First-principles data

| compound | case | method | remark | reaction energy (each species adsorbed separately) [eV] |
|---|---|---|---|---|
| conversion of one adsorbed N2H4 to 2 adsorbed NH2 species on the molybdenum (110) surface precovered by C6H6 at an areal density of 1.7 per nm² | surface cell area 1.75 nm² | rev-vdW-DF2 | not checked against measurements | -2.83 |
| the reaction CHCHCCHCHC* → CHCHCCH* + CHC* on Rh(100) | - | r2SCAN+rVV10//rev-vdW-DF2 | not checked against measurements | -0.25 |